Calculated properties

Compound & Symmetry & Case & Theory & Electron affinity [eV] \\
\hline
(100)-oriented C$_{2}$H$_{10}$F$_{10}$N$_{2}$Np$_{2}$ surface & #15 & top layer H, then F, from the bulk band edges & r²SCAN+rVV10 & 3.70 \\
(001)-oriented RbSn$_{2}$Br$_{5}$ surface & #140 & top layer half a layer of Rb, then 2 Br, from the bulk band edges & r²SCAN+rVV10 & 2.51 \\